Simulation summary

[HSE] Bi2SiO5 in Cmc21, H substituting for O (1-fold site), 1 in 20: theoretical widest gap near the Fermi level = 3.747 eV, theoretical gap between filled and empty levels = 0.000 eV
[PET-OMAD-S (machine-learned potential)] CaMgAu₂ in P4/mmm, no. 123: energy of formation = -0.66 eV per atom
[r2SCAN+D3(BJ)] Zr2GaN in R3m, neutral Ga vacancy, 28-atom cell: density of states within about 0.4 eV of the Fermi level = 0.451 states/eV per atom
[HISS] AgHS in Aem2: mean electron mass = 0.57 electron masses
[r2SCAN+rVV10] Sn₂Ge₂STe₃ in Pm, no. 6, neutral Vac_Te defect (next to 1 Ge and 2 Sn), pure-element reservoirs, 32-atom supercell: defect formation energy = 1.83 eV
[PET-OMAD-S (machine-learned potential)] TlIn₇Te₄ in Cm, no. 8: volume = 30.5 Å³ per atom
[r2SCAN+D3(BJ)] tin monoarsenide (SnAs) in R3m, no. 160, two-dimensional (2D) nanosheet, layer count 1: electron affinity = 4.08 eV
[HSE06+D3] Cu₂SnCl₆ in R-3, no. 148: theoretical smallest direct gap = 2.317 eV
[GGA-PBEsol] La₃In₂Ge, film with its surfaces parallel to the (10-10) planes, thickness: approx. 9 Å, indexing: ordered cell, substitution: Mg for outermost In: work function = 3.24 eV
[HSE] HfTi₅N₅ in C2/m, no. 12, Zr_Hf defect, 1 out of 4: density of states within about 0.4 eV of the Fermi level = 0.365 states/eV per atom
[HSE] In₃AlP₂Sb₂ in Fmm2, no. 42, neutral In_Al defect, 32-atom supercell: theoretical widest gap near the Fermi level = 0.636 eV, theoretical gap between filled and empty levels = 0.636 eV
[r2SCAN+SOC] Sc4HfAl2 in R-3m, (0001) surface, 14.5 Å film: work function = 2.89 eV